First-principles data

1. pyrophanite (manganese metatitanate) [R3̄]: r²SCAN+U+rVV10 density 4.63 g/cc, formation energy ΔEcp relative to the most competing phases -41 meV atom⁻¹ [observed: density 4.54 g/cm³ (pyrophanite, specific gravity of mineral)]
2. Ti₂TcBe [Fm3̄m]: r2SCAN meta-GGA density 5.99 g/cc, cohesive energy 5.20 eV/atom, DOS(EF) 0.60 per eV per atom
3. PrAl3C3 [P63/mmc]: r²SCAN+rVV10 density 4.63 g/cc, formation energy ΔEcp relative to the most competing phases 9 meV atom⁻¹, DOS(EF) 0.06 per eV per atom
4. MnIr2Ga4 [R-3m]: r2SCAN meta-GGA density 11.25 g/cc, formation energy ΔEcp relative to the most competing phases -43 meV atom⁻¹, cohesive energy 4.62 eV/atom, DOS(EF) 0.25 per eV per atom
5. NaLi₅(CO₃)₃ [P3₁]: HSE06 hybrid DFT density 2.25 g/cc, formation energy ΔEcp relative to the most competing phases 22 meV atom⁻¹
6. MgSn₂Cl₆ [R3̄]: r²SCAN+rVV10 density 3.30 g/cc, cohesive energy 3.37 eV/atom
7. CsNb3Sb5 [P6/mmm]: DFT (PBE) density 5.97 g/cc, formation energy ΔEcp relative to the most competing phases 24 meV atom⁻¹, cohesive energy 4.21 eV/atom, DOS(EF) 0.49 per eV per atom
8. La₄Mn₂Si₂H₇ [P4mm]: r2SCAN meta-GGA density 5.30 g/cc, formation energy ΔEcp relative to the most competing phases 9 meV atom⁻¹, cohesive energy 3.89 eV/atom, DOS(EF) 0.23 per eV per atom